Relaxed structures from a DFT study of these cases:
- interstitial S in CoSi (P213)
- a neutral Co vacancy in CoSi (P213)
- S trapped at a vacancy of Co in CoSi (P213)
- a neutral Si vacancy in CoSi (P213)
- S trapped at a vacancy of Si in CoSi (P213)
- S migration by the interstitial mechanism in CoSi (P213)

They can include metastable forms, forms that only their symmetry keeps from distorting, and reference structures, such as a clean host or a free molecule. Many lattices were held, and may come from another functional. Learned potentials proposed many of the starting structures, and made any amorphous part.

A supercell (64 Co, 1 S and 64 Si atoms), relaxed in r2SCAN:
129
Lattice="8.7669 0 8.7669 0 8.7669 8.7669 0 -8.7669 8.7669" pbc="T T T"
Co 1.552 -0.624 2.837
Si 0.627 1.501 2.948
Co 0.637 -3.738 5.014
Si 1.508 -1.507 5.068
Co 0.638 0.618 5.064
Si 1.499 2.801 5.234
Co 3.747 -1.54 5.928
Si 2.884 0.679 5.898
Co 1.526 -5.022 7.129
Si 0.694 -2.867 7.243
Co 1.553 -0.645 7.22
Co 5.949 -0.627 7.214
Si 0.672 1.493 7.286
Si 5.092 1.519 7.263
Co 1.554 3.747 7.257
Si 0.685 5.891 7.288
Co 2.853 -2.794 8.092
Si 3.714 -0.645 8.059
Co 2.834 1.56 8.125
Si 3.701 3.701 8.094
Si 0.925 -6.156 8.927
Co 0.62 -8.209 9.43
Co 0.634 -3.736 9.438
Co 5.048 -3.728 9.386
Si 1.505 -1.476 9.436
Si 5.922 -1.48 9.448
Co 0.643 0.642 9.412
Co 5.052 0.673 9.393
Si 5.878 2.881 9.449
Co 0.643 5.024 9.421
Si 1.512 2.878 9.458
Si 1.522 7.225 9.468
Co 3.977 -6.074 10.341
S 2.136 -5.261 10.271
Si 2.991 -3.377 10.259
Co 8.134 -1.55 10.329
Co 3.805 -1.414 10.308
Si 2.876 0.715 10.266
Si 7.24 0.674 10.285
Co 3.744 2.838 10.319
Si 2.881 5.067 10.279
Co 5.96 -5.014 11.601
Si 5.092 -2.871 11.641
Co 1.563 -0.642 11.595
Co 5.933 -0.641 11.61
Si 0.692 1.504 11.62
Si 5.057 1.506 11.643
Co 1.552 3.745 11.595
Co 5.897 3.755 11.615
Si 0.691 5.893 11.645
Si 0.653 -2.833 11.709
Si 5.052 5.894 11.651
Co 1.355 -5.013 12.036
Co 2.829 -7.189 12.519
Si 3.749 -5.075 12.503
Co 2.847 -2.864 12.491
Co 7.225 -2.828 12.503
Si 3.7 -0.672 12.476
Si 8.08 -0.686 12.474
Co 2.83 1.547 12.499
Co 7.177 1.525 12.53
Si 3.689 3.702 12.465
Co 2.831 5.942 12.506
Si 3.697 8.086 12.46
Si 7.951 3.7 12.573
Co 0.646 0.606 13.727
Co 5.024 -8.131 13.803
Si 5.895 -5.89 13.826
Co 5.034 -3.729 13.802
Si 1.512 -1.526 13.828
Si 5.892 -1.508 13.833
Co 5.026 0.633 13.794
Si 1.503 2.874 13.793
Si 5.868 2.865 13.848
Co 5.019 5.026 13.797
Si 5.882 7.263 13.841
Co 0.595 -3.706 13.871
Si 7.249 -3.685 14.629
Si 2.891 0.662 14.633
Si 2.882 5.079 14.636
Co 3.754 -5.942 14.719
Co 8.117 -5.93 14.668
Si 2.868 -3.712 14.667
Co 3.734 -1.569 14.677
Co 8.124 -1.554 14.702
Si 7.252 0.671 14.666
Co 3.741 2.82 14.673
Si 7.234 5.085 14.688
Co 8.085 2.822 14.75
Si 0.672 1.34 15.824
Co 5.904 -5.019 15.968
Si 5.058 -2.871 16.024
Co 1.567 -0.691 15.97
Co 5.938 -0.66 15.975
Si 5.074 1.495 16.019
Co 5.939 3.744 15.985
Si 5.078 5.906 16.017
Si 7.973 -4.942 16.765
Si 3.707 -0.704 16.833
Si 8.083 -0.686 16.846
Co 2.833 1.511 16.828
Si 3.727 3.694 16.778
Si 8.084 8.059 16.847
Co 7.278 -7.194 16.884
Co 2.846 -2.841 16.9
Co 7.208 -2.814 16.882
Co 7.222 1.53 16.89
Si 8.086 3.702 16.863
Co 7.212 5.939 16.901
Co 5.053 0.596 18.136
Co 5.022 -3.736 18.176
Si 5.892 -1.519 18.221
Si 5.973 2.89 18.19
Si 2.896 0.653 19.008
Si 7.269 0.67 19.035
Si 7.269 5.077 19.044
Si 7.232 -3.684 19.06
Co 3.745 -1.553 19.086
Co 8.133 -1.568 19.082
Co 8.136 2.831 19.083
Co 8.03 -5.922 19.15
Co 5.943 -0.662 20.366
Si 5.124 1.448 20.449
Si 8.074 -0.698 21.223
Si 8.089 3.697 21.222
Co 7.187 -2.823 21.301
Co 7.23 1.54 21.269
Si 7.251 0.679 23.401
Co 8.123 -1.555 23.473

A supercell (64 Co, 1 S and 64 Si atoms), relaxed in r2SCAN:
129
Lattice="8.7669 0 8.7669 0 8.7669 8.7669 0 -8.7669 8.7669" pbc="T T T"
Si 0.561 1.135 2.706
Co 1.589 -0.752 2.819
Co 0.643 -3.745 5.023
Co 0.69 0.623 5.048
Si 1.52 -1.524 5.072
Si 1.67 2.715 5.494
Co 3.763 -1.558 5.927
Si 2.941 0.615 5.92
Co 1.547 -5.014 7.184
Si 0.675 -2.867 7.231
Co 5.94 -0.65 7.227
Co 1.547 -0.643 7.215
Si 0.636 1.479 7.311
Si 5.098 1.481 7.299
Co 1.562 3.79 7.336
Si 0.69 5.91 7.275
Co 2.828 -2.795 8.046
Si 3.703 -0.68 8.08
Co 2.832 1.55 8.132
Si 3.724 3.708 8.141
Co 0.648 -8.171 9.336
Si 1.44 -5.885 9.362
Co 4.995 -3.753 9.415
Co 0.623 -3.699 9.389
Si 1.494 -1.471 9.435
Co 5.014 0.627 9.415
Co 0.639 0.654 9.416
Si 5.888 2.878 9.447
Co 0.631 5.034 9.425
Si 1.512 7.227 9.428
Si 5.88 -1.52 9.465
Si 1.507 2.874 9.48
Si 2.803 -3.586 10.089
Si 7.215 0.672 10.23
Co 3.692 -5.95 10.309
Co 3.737 -1.554 10.325
Co 8.127 -1.551 10.32
Si 2.873 0.686 10.275
Co 3.734 2.822 10.317
Si 2.877 5.066 10.279
Co 5.984 -5.055 11.595
Si 0.626 -2.798 11.625
Co 1.549 -0.621 11.595
Co 5.928 -0.65 11.602
Si 0.691 1.513 11.646
Si 5.057 1.495 11.64
Co 1.554 3.74 11.604
Co 5.836 3.748 11.565
Si 0.681 5.868 11.644
Si 5.045 5.91 11.636
Si 5.064 -2.9 11.664
S 2.375 -4.869 11.752
Co 0.781 -5.839 12.431
Co 2.895 -7.321 12.517
Co 2.783 -2.813 12.519
Co 7.22 -2.842 12.513
Si 3.697 -0.677 12.465
Si 8.061 -0.724 12.499
Co 2.835 1.545 12.509
Co 7.216 1.543 12.466
Si 3.685 3.695 12.47
Si 7.741 3.877 12.55
Co 2.844 5.92 12.515
Si 3.733 8.052 12.46
Si 4.123 -5.369 12.7
Co 5.062 -8.125 13.806
Co 0.626 -3.696 13.813
Co 5.065 -3.728 13.842
Si 1.504 -1.503 13.843
Si 5.896 -1.502 13.837
Co 0.657 0.638 13.792
Co 5.036 0.643 13.787
Si 1.522 2.874 13.826
Co 5.033 5.026 13.785
Si 5.891 7.274 13.847
Si 5.865 2.851 13.854
Si 6.045 -5.927 13.956
Si 7.274 0.706 14.64
Si 2.887 5.061 14.638
Co 8.168 -5.929 14.718
Si 2.885 -3.686 14.682
Si 7.28 -3.683 14.671
Co 3.754 -1.547 14.696
Co 8.129 -1.531 14.694
Si 2.888 0.681 14.652
Co 3.742 2.829 14.694
Co 8.109 2.881 14.716
Si 7.247 5.111 14.698
Co 3.825 -5.953 14.8
Co 5.955 -5.008 16.018
Si 5.08 -2.862 16.041
Co 1.569 -0.645 15.976
Co 5.941 -0.627 15.975
Si 0.703 1.499 16.002
Si 5.067 1.509 16.022
Co 5.925 3.749 15.993
Si 5.072 5.889 16.027
Si 3.709 -0.683 16.839
Si 8.076 -0.675 16.842
Si 3.691 3.7 16.827
Si 8.077 8.064 16.843
Co 7.226 -7.219 16.892
Si 8.083 -5.057 16.854
Co 2.853 -2.832 16.896
Co 7.227 -2.818 16.89
Co 2.837 1.547 16.887
Co 7.213 1.558 16.883
Si 8.069 3.712 16.869
Co 7.205 5.937 16.912
Co 5.031 -3.721 18.184
Si 5.889 -1.498 18.204
Co 5.033 0.651 18.161
Si 5.892 2.879 18.214
Si 7.26 -3.698 19.035
Si 2.881 0.653 19.024
Si 7.262 0.695 19.03
Si 7.26 5.078 19.049
Co 8.114 -5.927 19.052
Co 3.747 -1.556 19.061
Co 8.097 -1.513 19.053
Co 8.124 2.834 19.09
Co 5.943 -0.648 20.355
Si 5.106 1.447 20.366
Si 8.091 -0.657 21.223
Si 8.107 3.694 21.236
Co 7.179 -2.757 21.265
Co 7.239 1.544 21.275
Si 7.29 0.669 23.434
Co 8.124 -1.545 23.475

A supercell (63 Co, 1 S and 64 Si atoms), relaxed in r2SCAN:
128
Lattice="8.7669 0 8.7669 0 8.7669 8.7669 0 -8.7669 8.7669" pbc="T T T"
Si 0.642 1.647 2.812
S 1.67 -0.401 3.469
Co 0.651 -3.741 5.028
Co 0.605 0.659 5.008
Si 1.511 2.901 5.077
Si 1.545 -1.657 5.308
Co 3.768 -1.564 5.947
Si 2.914 0.7 5.963
Co 1.546 -5.022 7.209
Co 5.934 -0.638 7.219
Co 1.551 3.747 7.221
Si 0.652 -2.896 7.304
Co 1.557 -0.618 7.255
Si 0.684 1.524 7.279
Si 5.076 1.515 7.271
Si 0.688 5.901 7.268
Co 2.829 -2.838 8.126
Si 3.711 -0.69 8.105
Co 2.841 1.561 8.141
Si 3.696 3.708 8.083
Co 0.642 -8.109 9.41
Si 1.51 -5.872 9.436
Co 5.013 -3.754 9.408
Co 0.639 -3.74 9.415
Si 5.882 -1.511 9.447
Co 0.638 0.644 9.413
Co 5.028 0.643 9.412
Si 5.878 2.881 9.444
Co 0.632 5.019 9.4
Si 1.508 -1.507 9.462
Si 1.505 2.879 9.453
Si 1.528 7.3 9.458
Co 3.729 -5.966 10.332
Si 2.876 -3.703 10.271
Co 3.735 -1.556 10.315
Si 2.878 0.687 10.278
Si 7.278 0.673 10.282
Co 3.74 2.839 10.317
Si 2.859 5.091 10.274
Co 8.149 -1.559 10.35
Co 1.554 -5.01 11.606
Co 5.924 -5.032 11.598
Si 0.684 -2.87 11.644
Si 5.052 -2.889 11.64
Co 1.549 -0.64 11.599
Co 5.884 -0.645 11.58
Si 0.682 1.501 11.644
Si 5.061 1.511 11.636
Co 1.556 3.712 11.601
Co 5.936 3.735 11.599
Si 0.649 5.788 11.618
Si 5.082 5.862 11.623
Co 2.803 -7.263 12.518
Si 3.695 -5.07 12.467
Co 2.827 -2.835 12.509
Co 7.203 -2.848 12.499
Si 3.685 -0.686 12.465
Si 7.911 -0.682 12.507
Co 2.833 1.547 12.508
Co 7.215 1.556 12.494
Si 3.709 3.686 12.462
Si 8.072 3.716 12.467
Co 2.842 5.895 12.503
Si 3.884 7.984 12.482
Co 5.029 -8.129 13.802
Si 5.888 -5.891 13.834
Co 0.639 -3.737 13.792
Co 5.021 -3.745 13.791
Si 1.504 -1.507 13.834
Si 5.865 -1.52 13.839
Co 0.639 0.639 13.791
Co 5.024 0.642 13.784
Si 1.508 2.867 13.834
Si 5.896 2.875 13.835
Co 5.04 5.017 13.79
Si 5.932 7.248 13.86
Si 2.877 0.684 14.648
Co 3.741 -5.93 14.696
Co 8.126 -5.925 14.696
Si 2.872 -3.696 14.657
Si 7.252 -3.699 14.653
Co 3.736 -1.554 14.692
Co 8.11 -1.544 14.706
Si 7.237 0.704 14.673
Co 3.751 2.826 14.695
Co 8.129 2.831 14.702
Si 2.913 5.026 14.667
Si 7.269 5.066 14.664
Co 5.929 -5.023 15.979
Si 5.062 -2.876 16.025
Co 1.549 -0.631 15.972
Co 5.932 -0.64 15.979
Si 0.679 1.512 16.014
Si 5.068 1.509 16.025
Co 5.937 3.74 15.983
Si 5.075 5.88 16.035
Si 8.074 -5.065 16.84
Si 3.705 -0.682 16.823
Si 3.699 3.691 16.849
Si 8.081 3.699 16.849
Co 7.22 -7.217 16.896
Co 2.831 -2.827 16.884
Co 7.21 -2.832 16.886
Si 8.073 -0.677 16.855
Co 2.826 1.559 16.87
Co 7.213 1.558 16.895
Co 7.217 5.938 16.905
Si 8.084 8.081 16.858
Co 5.018 -3.732 18.169
Si 5.901 -1.504 18.208
Co 5.03 0.636 18.162
Si 5.88 2.869 18.221
Co 8.088 -5.889 19.046
Si 7.251 -3.688 19.033
Si 2.848 0.645 18.971
Si 7.265 0.692 19.036
Si 7.241 5.06 19.03
Co 8.127 -1.552 19.084
Co 3.744 -1.539 19.075
Co 8.124 2.831 19.085
Co 5.973 -0.649 20.357
Si 5.071 1.493 20.409
Si 8.094 -0.687 21.235
Si 8.076 3.684 21.234
Co 7.22 -2.833 21.272
Co 7.214 1.548 21.281
Si 7.266 0.688 23.43
Co 8.131 -1.549 23.475

A supercell (63 Co, 1 S and 64 Si atoms), relaxed in r2SCAN:
128
Lattice="8.7669 0 8.7669 0 8.7669 8.7669 0 -8.7669 8.7669" pbc="T T T"
Si 0.735 1.598 2.827
S 1.234 -0.966 3.164
Co 0.666 0.57 4.941
Co 0.63 -3.786 5.075
Si 1.516 2.875 5.067
Si 1.497 -1.661 5.328
Co 3.742 -1.544 5.92
Si 2.879 0.674 5.873
Co 1.553 -5.028 7.223
Co 5.933 -0.646 7.218
Co 1.546 3.743 7.219
Si 0.647 -2.904 7.321
Co 1.546 -0.615 7.262
Si 0.69 1.515 7.26
Si 5.068 1.505 7.265
Si 0.685 5.896 7.255
Co 2.83 -2.829 8.123
Si 3.704 -0.682 8.086
Co 2.833 1.552 8.123
Si 3.695 3.696 8.084
Co 0.656 -8.109 9.408
Si 1.522 -5.869 9.446
Co 0.637 -3.742 9.426
Co 5.028 -3.734 9.4
Si 5.893 -1.501 9.446
Co 0.639 0.649 9.412
Co 5.028 0.642 9.409
Si 1.509 2.875 9.448
Co 0.647 5.041 9.411
Si 1.556 7.311 9.363
Si 1.507 -1.505 9.465
Si 5.886 2.877 9.456
Co 3.75 -5.928 10.316
Si 2.883 -3.692 10.266
Co 3.739 -1.551 10.312
Si 2.879 0.688 10.272
Si 7.279 0.688 10.287
Co 3.743 2.837 10.319
Si 2.865 5.088 10.273
Co 8.205 -1.525 10.388
Co 1.565 -4.997 11.601
Co 5.93 -5.029 11.598
Si 5.045 -2.89 11.641
Co 1.552 -0.639 11.6
Co 5.889 -0.644 11.577
Si 0.685 1.496 11.644
Si 5.066 1.513 11.642
Co 1.574 3.699 11.605
Co 5.934 3.742 11.606
Si 5.066 5.893 11.636
Si 0.683 -2.869 11.65
Si 0.533 5.637 11.655
Si 3.791 8.133 12.417
Co 2.85 -7.214 12.495
Si 3.705 -5.061 12.463
Co 7.172 -2.881 12.521
Co 2.828 -2.832 12.512
Si 3.687 -0.684 12.466
Co 2.839 1.548 12.511
Co 7.231 1.55 12.504
Si 3.705 3.702 12.46
Si 8.086 3.706 12.466
Co 2.763 6.02 12.486
Si 7.827 -0.695 12.617
Co 5.05 -8.118 13.805
Si 5.882 -5.899 13.843
Co 5.014 -3.755 13.802
Co 0.641 -3.744 13.795
Si 1.501 -1.508 13.83
Co 0.639 0.637 13.792
Co 5.029 0.64 13.789
Si 1.51 2.854 13.85
Si 5.899 2.878 13.833
Co 5.022 5.03 13.778
Si 5.897 7.262 13.832
Si 5.832 -1.542 13.864
Co 3.739 -5.941 14.698
Co 8.117 -5.944 14.716
Si 2.871 -3.706 14.654
Si 7.238 -3.72 14.68
Co 3.726 -1.554 14.701
Co 8.076 -1.56 14.746
Si 2.885 0.692 14.652
Si 7.257 0.707 14.681
Co 3.752 2.838 14.693
Co 8.14 2.83 14.697
Si 2.898 5.045 14.662
Si 7.261 5.07 14.656
Co 5.923 -5.035 15.995
Si 5.059 -2.882 16.036
Co 1.55 -0.626 15.958
Co 5.928 -0.637 15.988
Si 0.689 1.513 16.021
Si 5.069 1.514 16.028
Co 5.939 3.748 15.979
Si 5.068 5.894 16.019
Si 3.705 -0.669 16.829
Si 3.705 3.699 16.849
Si 8.085 3.709 16.85
Co 7.22 -7.219 16.902
Si 8.076 -5.076 16.86
Co 2.84 -2.844 16.869
Co 7.203 -2.842 16.904
Si 8.068 -0.68 16.873
Co 2.835 1.559 16.888
Co 7.224 1.561 16.889
Co 7.22 5.948 16.895
Si 8.084 8.09 16.852
Co 5.016 -3.738 18.18
Si 5.897 -1.502 18.214
Co 5.03 0.644 18.168
Si 5.89 2.878 18.213
Si 7.252 -3.693 19.047
Si 7.266 0.694 19.035
Si 7.237 5.066 19.02
Co 8.114 -5.908 19.079
Co 8.126 -1.552 19.09
Co 3.744 -1.535 19.068
Si 2.855 0.664 19.063
Co 8.128 2.838 19.087
Co 5.962 -0.64 20.353
Si 5.089 1.515 20.396
Si 8.089 -0.69 21.236
Co 7.214 -2.834 21.277
Co 7.216 1.535 21.281
Si 8.055 3.641 21.27
Si 7.265 0.68 23.434
Co 8.123 -1.55 23.471

A supercell (63 Co, 1 S and 64 Si atoms), relaxed in r2SCAN:
128
Lattice="8.7669 0 8.7669 0 8.7669 8.7669 0 -8.7669 8.7669" pbc="T T T"
Si 1.552 -0.64 2.832
Si 0.63 1.636 2.894
Co 0.651 0.553 4.933
Co 0.641 -3.762 5.059
Si 1.521 2.863 5.06
Si 1.489 -1.584 5.213
Co 3.745 -1.551 5.943
Si 2.885 0.671 5.898
Co 1.543 -5.022 7.222
Co 1.544 -0.628 7.241
Co 5.942 -0.642 7.231
Co 1.55 3.728 7.208
Si 0.682 5.868 7.239
Si 0.663 -2.88 7.286
Si 0.689 1.505 7.26
Si 5.076 1.509 7.27
Co 2.831 -2.824 8.123
Si 3.704 -0.681 8.092
Co 2.838 1.547 8.122
Si 3.701 3.688 8.075
Si 1.488 7.205 9.322
Si 1.471 -5.825 9.435
Co 0.626 -3.714 9.414
Co 5.028 -3.74 9.407
Co 0.642 0.645 9.41
Co 5.028 0.646 9.412
Si 1.51 2.867 9.446
Si 5.88 2.884 9.449
Co 0.641 5.016 9.406
Co 0.648 -8.155 9.502
Si 1.504 -1.5 9.461
Si 5.89 -1.503 9.453
Co 3.772 -5.929 10.307
Si 2.873 -3.685 10.268
Co 3.74 -1.549 10.314
Si 2.877 0.686 10.273
Si 7.252 0.693 10.287
Co 3.739 2.837 10.313
Si 2.863 5.061 10.265
Co 8.218 -1.541 10.406
Co 1.559 -5.014 11.601
Co 5.936 -5.029 11.607
Si 0.679 -2.869 11.645
Si 5.053 -2.889 11.641
Co 1.55 -0.642 11.601
Co 5.909 -0.647 11.586
Si 0.691 1.498 11.646
Si 5.058 1.512 11.64
Co 1.564 3.717 11.606
Co 5.92 3.751 11.6
Si 5.054 5.898 11.63
Si 0.608 5.745 11.662
Co 2.804 -7.311 12.503
Si 3.694 -5.086 12.473
Co 7.197 -2.867 12.509
Co 2.828 -2.842 12.503
Si 3.689 -0.687 12.459
Si 7.937 -0.703 12.542
Co 2.837 1.549 12.508
Co 7.207 1.553 12.509
Si 3.697 3.699 12.462
Si 8.06 3.72 12.468
Co 2.744 6.026 12.499
Si 3.828 8.064 12.521
Co 5.059 -8.109 13.822
Si 5.9 -5.892 13.848
Co 0.639 -3.752 13.786
Co 5.022 -3.757 13.789
Si 1.505 -1.513 13.828
Si 5.864 -1.528 13.838
Co 0.647 0.637 13.801
Co 5.028 0.639 13.783
Si 1.509 2.861 13.848
Si 5.889 2.886 13.827
Co 5.006 5.034 13.777
Si 5.911 7.257 13.857
Si 2.875 -3.716 14.642
Si 2.882 0.682 14.643
Co 3.736 -5.949 14.688
Co 8.128 -5.937 14.715
Si 7.249 -3.709 14.668
Co 3.736 -1.565 14.673
Co 8.091 -1.551 14.72
Si 7.257 0.689 14.665
Co 3.744 2.836 14.699
Co 8.14 2.814 14.691
Si 2.881 5.061 14.66
Si 7.261 5.069 14.656
Co 5.927 -5.032 15.99
Si 5.067 -2.889 16.018
Co 1.55 -0.632 15.973
Co 5.929 -0.649 15.981
Si 0.677 1.502 16.045
Si 5.093 1.515 15.994
Co 5.942 3.751 15.975
Si 5.078 5.898 16.029
Si 3.716 -0.72 16.784
Si 3.707 3.731 16.824
Si 8.09 3.697 16.84
Co 7.229 -7.222 16.908
Si 8.07 -5.059 16.851
Co 2.85 -2.863 16.858
Co 7.202 -2.831 16.895
Si 8.07 -0.683 16.864
Co 2.843 1.58 16.887
Co 7.218 1.552 16.89
Co 7.225 5.948 16.911
Si 8.09 8.096 16.863
Co 5.029 0.652 18.146
Co 5.009 -3.73 18.181
Si 5.873 -1.514 18.223
Si 5.923 2.902 18.211
S 3.026 0.834 18.891
Si 7.243 -3.683 19.042
Si 7.273 0.69 19.044
Si 7.252 5.065 19.036
Co 8.096 -5.9 19.067
Co 3.648 -1.544 19.114
Co 8.116 -1.544 19.089
Co 8.134 2.836 19.087
Co 5.944 -0.643 20.358
Si 5.133 1.525 20.446
Si 8.09 -0.687 21.238
Co 7.206 -2.827 21.277
Co 7.244 1.544 21.291
Si 8.079 3.672 21.254
Si 7.275 0.683 23.442
Co 8.131 -1.552 23.478

A supercell (64 Co, 1 S and 63 Si atoms), relaxed in r2SCAN:
128
Lattice="8.7669 0 8.7669 0 8.7669 8.7669 0 -8.7669 8.7669" pbc="T T T"
Co 1.53 -0.594 2.835
S 0.711 1.48 2.903
Co 0.637 -3.742 5.021
Co 0.642 0.661 4.978
Si 1.501 -1.509 5.072
Si 1.533 2.921 5.13
Co 3.738 -1.548 5.931
Si 2.878 0.689 5.892
Co 1.551 -5.016 7.204
Co 1.543 -0.63 7.202
Co 5.932 -0.636 7.214
Co 1.553 3.759 7.242
Si 0.683 -2.875 7.259
Si 0.683 1.515 7.267
Si 5.066 1.508 7.258
Si 0.684 5.902 7.271
Co 2.826 -2.831 8.125
Si 3.69 -0.687 8.079
Co 2.828 1.554 8.125
Si 3.703 3.699 8.091
Co 0.649 -8.11 9.436
Si 1.53 -5.856 9.398
Co 0.639 -3.744 9.408
Co 5.015 -3.749 9.405
Co 0.641 0.639 9.407
Co 5.011 0.64 9.4
Co 0.637 5.031 9.415
Si 1.505 -1.506 9.452
Si 5.875 -1.514 9.45
Si 1.506 2.878 9.459
Si 5.898 2.875 9.459
Si 1.505 7.267 9.457
Si 7.205 0.66 10.239
Co 3.736 -5.943 10.316
Si 2.867 -3.706 10.278
Co 3.735 -1.557 10.319
Co 8.123 -1.546 10.327
Si 2.872 0.685 10.275
Co 3.745 2.831 10.32
Si 2.877 5.068 10.274
Co 1.533 -5.053 11.61
Co 5.926 -5.031 11.597
Si 0.684 -2.882 11.643
Si 5.055 -2.888 11.644
Co 1.55 -0.642 11.6
Co 5.921 -0.648 11.602
Si 0.685 1.505 11.645
Si 5.073 1.508 11.644
Co 1.552 3.743 11.601
Co 5.934 3.742 11.599
Si 0.675 5.883 11.643
Si 5.065 5.891 11.643
Co 2.784 -7.219 12.489
Si 3.69 -5.074 12.465
Co 7.199 -2.858 12.513
Co 2.824 -2.841 12.51
Si 3.693 -0.689 12.466
Si 8.037 -0.746 12.493
Co 7.244 1.54 12.492
Co 2.833 1.55 12.51
Si 3.696 3.699 12.465
Si 8.046 3.752 12.491
Co 2.82 5.948 12.502
Si 3.699 8.079 12.461
Co 5.009 -8.119 13.78
Si 5.889 -5.891 13.837
Co 5.015 -3.752 13.795
Co 0.642 -3.731 13.799
Si 1.506 -1.502 13.839
Si 5.878 -1.519 13.837
Co 0.64 0.64 13.793
Co 5.032 0.64 13.783
Si 1.505 2.875 13.832
Si 5.896 2.872 13.827
Co 5.021 5.025 13.786
Si 5.886 7.268 13.837
Si 7.264 0.686 14.65
Si 2.877 5.072 14.65
Co 3.741 -5.931 14.707
Co 8.127 -5.937 14.704
Si 2.877 -3.688 14.669
Si 7.258 -3.708 14.662
Co 3.742 -1.551 14.701
Co 8.122 -1.557 14.701
Si 2.88 0.684 14.652
Co 3.748 2.832 14.695
Co 8.134 2.834 14.696
Si 7.257 5.082 14.664
Co 5.936 -5.028 15.989
Si 5.071 -2.88 16.031
Co 1.55 -0.633 15.992
Co 5.942 -0.645 15.975
Si 0.683 1.506 16.033
Si 5.078 1.507 16.015
Co 5.939 3.745 15.975
Si 5.065 5.892 16.025
Si 3.709 -0.687 16.838
Si 8.081 -0.686 16.849
Si 3.704 3.7 16.835
Co 7.215 -7.215 16.894
Si 8.082 -5.076 16.857
Co 2.835 -2.824 16.902
Co 7.218 -2.838 16.896
Co 2.839 1.548 16.881
Co 7.222 1.554 16.886
Si 8.08 3.704 16.853
Co 7.212 5.942 16.899
Si 8.085 8.09 16.856
Co 5.029 -3.746 18.178
Si 5.899 -1.512 18.218
Co 5.048 0.637 18.159
Si 5.893 2.878 18.213
Si 7.266 -3.707 19.042
Si 2.937 0.657 18.996
Si 7.266 0.685 19.039
Si 7.253 5.064 19.04
Co 8.169 -5.978 19.128
Co 3.747 -1.551 19.082
Co 8.128 -1.554 19.087
Co 8.126 2.831 19.086
Co 5.932 -0.637 20.364
Si 5.074 1.508 20.402
Si 8.082 -0.682 21.232
Si 8.079 3.691 21.233
Co 7.207 -2.82 21.278
Co 7.214 1.55 21.278
Si 7.259 0.686 23.423
Co 8.126 -1.545 23.474
